[DFT-PBEsol] intermetallic IrRh [R-3m]: bulk modulus = 345 GPa
[PET-MAD-S 1.6 (machine-learned potential)] B4AsP3 [P63mc]: bulk modulus = 161 GPa
[DFT-PBEsol] CoGeSi [P21/m]: bulk modulus = 153 GPa
[DFT-PBEsol] SnAlIr4Sr4Si2 [I4mm]: bulk modulus = 53 GPa
[DFT-PBEsol] BaMgCuAs2 (barium magnesium copper arsenide) [I-4m2]: bulk modulus = 55 GPa
[DFT-PBEsol] NiGaGe (nickel gallium germanide) [P4/nmm]: bulk modulus = 115 GPa
[MACE-MPA-0 (machine-learned potential)] CdZnSn2As4 (cadmium zinc tin arsenide) [I-4]: bulk modulus = 54 GPa
[DFT-PBEsol] ZrTi2CuO (zirconium titanium copper oxide) [I4/mcm]: bulk modulus = 168 GPa
[MACE-MPA-0 (machine-learned potential)] intermetallic TiPd3Zn2 [P4/mmm]: bulk modulus = 135 GPa
[hybrid DFT (HSE06)] intermetallic Ir3Cu [P4/mmm]: bulk modulus = 296 GPa
[MACE-MPA-0 (machine-learned potential)] MoZrCN [P-6]: bulk modulus = 227 GPa
[HSE03] La3GaC (lanthanum gallium carbide) [Pm-3m]: bulk modulus = 58 GPa
[MACE-MPA-0+D3(BJ) (machine-learned potential)] Rb2NaIrCl6 (rubidium sodium iridium chloride) [Fm-3m]: bulk modulus = 25 GPa
[DFT-PBEsol] GaInPAs [Pmm2]: bulk modulus = 68 GPa
[hybrid DFT (HSE06)] Mg2B (magnesium boride) [P-3m1]: bulk modulus = 69 GPa
[DFT-PBEsol] IrB4 (iridium boride) [R-3m]: bulk modulus = 272 GPa
[SevenNet-l3i5 (machine-learned potential)] LiAlSnS4 [I-4]: bulk modulus = 25 GPa
[DFT-PBEsol] CaPtSe6 (calcium platinum selenide) [P-1]: bulk modulus = 24 GPa
[PET-OMat-S (machine-learned potential)] intermetallic Y3Pd2Al [P4/mmm]: bulk modulus = 77 GPa
[optB88-vdW] ordered Zn0.5Hg0.5S [I-42d]: bulk modulus = 61 GPa
[DFT-PBEsol] Hf4N2AsSb [P-6m2]: bulk modulus = 180 GPa
[PET-OMAD-S (machine-learned potential)] Sn3Bi2Se6 (tin bismuth selenide) [P-31m]: bulk modulus = 40 GPa
[PET-MAD-S 1.6 (machine-learned potential)] AlGaB2As4 [Cm]: bulk modulus = 93 GPa
[MACE-MPA-0+D3(BJ) (machine-learned potential)] BaMg2Pb3S6 [C2/m]: bulk modulus = 54 GPa